First-principles data

| crystal | symmetry | system | functional | remark | result |
|---|---|---|---|---|---|
| NiPS | P2_1/c, no. 14 | (010) surface, t_film = 10.9 Å | DFT-r2SCAN | - | mean distance to the nearest neighbour 2.181 Å; distance between the film's outermost nuclei 9.676 Å; shortest distance between two atoms 2.125 Å |
| yttrium(III) oxide (Y2O3) | - | (001) thin film, thickness of about 13 Å, with substitution of the outermost Y by Lu | DFT-PBEsol | - | mean distance to the nearest neighbour 2.174 Å; height between the outermost atoms 11.43 Å; distance from a replaced site to the nearest atom of the rest of the film 2.041 Å |
| Ir3Cu4Al3 | P2/m, no. 10 | (100) surface, t_film = 16.9 Å | DFT-r2SCAN | - | mean distance to the nearest neighbour 2.487 Å; distance between the film's outermost nuclei 15.12 Å; shortest distance between two atoms 2.420 Å |
| LaScAl2 | P4/mmm, no. 123 | (110) surface, t_film = 7.5 Å | DFT-r2SCAN | - | mean distance to the nearest neighbour 2.962 Å; distance between the film's outermost nuclei 5.883 Å; shortest distance between two atoms 2.838 Å |
| V4WRu | - | (110) film, about 8 Å thick, with Fe for the outermost Ru | DFT-PBEsol | - | mean distance to the nearest neighbour 2.468 Å; height between the outermost atoms 6.339 Å; distance from a replaced site to the nearest atom of the rest of the film 2.312 Å |
| Sc5GeTe5 | C2/m, no. 12 | (100) surface, t_film = 6.0 Å | DFT-r2SCAN | - | mean distance to the nearest neighbour 2.783 Å; distance between the film's outermost nuclei 4.500 Å; shortest distance between two atoms 2.628 Å |
| Ti6Ta2Mo | P-3, no. 147 | (11-20) surface, t_film = 15.7 Å | DFT-r2SCAN | - | mean distance to the nearest neighbour 2.674 Å; distance between the film's outermost nuclei 14.17 Å; shortest distance between two atoms 2.586 Å |
| IrCuAl2 | Cmme, no. 67 | (110) surface, t_film = 4.3 Å | DFT-r2SCAN | - | mean distance to the nearest neighbour 2.490 Å; distance between the film's outermost nuclei 2.338 Å; shortest distance between two atoms 2.466 Å |
| TaWCo4 | P63mc | (10-10) surface, 12.1 Å film | DFT-r2SCAN | - | mean distance to the nearest neighbour 2.409 Å; distance between the film's outermost nuclei 10.92 Å; shortest distance between two atoms 2.209 Å |
| Sr4Cu2Al3 | C2/m, no. 12 | (010) surface, t_film = 6.0 Å | DFT-PBEsol | - | mean distance to the nearest neighbour 2.699 Å; distance between the film's outermost nuclei 4.718 Å; shortest distance between two atoms 2.425 Å |
| Ba2YO3F | P4/nmm, no. 129 | (100) surface, t_film = 10.8 Å | DFT-HSE06 | - | mean distance to the nearest neighbour 2.334 Å; distance between the film's outermost nuclei 8.837 Å; shortest distance between two atoms 2.104 Å |
| Ti3W2Zn | - | (110) thin film, thickness of about 9 Å, with substitution of the outermost Ti by Hf | DFT-PBEsol | - | mean distance to the nearest neighbour 2.661 Å; height between the outermost atoms 7.099 Å; distance from a replaced site to the nearest atom of the rest of the film 2.718 Å |
| KSr2RuO5 | Immm, no. 71 | (100) surface, t_film = 7.7 Å | DFT-r2SCAN | not the ground state | mean distance to the nearest neighbour 2.127 Å; distance between the film's outermost nuclei 6.288 Å; shortest distance between two atoms 1.856 Å |
| scheelite-type praseodymium(III) arsenate | - | (001) surface, t_film = 11.5 Å | DFT-PBEsol | - | mean distance to the nearest neighbour 1.823 Å; distance between the film's outermost nuclei 10.35 Å; shortest distance between two atoms 1.691 Å |
| CrMoCN | P-3m1, no. 164 | (11-20) surface, t_film = 4.1 Å | DFT-r2SCAN | - | mean distance to the nearest neighbour 1.947 Å; distance between the film's outermost nuclei 2.707 Å; shortest distance between two atoms 1.850 Å |
| PtAu8 | I4/mmm, no. 139 | (001) surface, t_film = 4.1 Å | DFT-r2SCAN | - | mean distance to the nearest neighbour 2.804 Å; distance between the film's outermost nuclei 2.201 Å; shortest distance between two atoms 2.765 Å |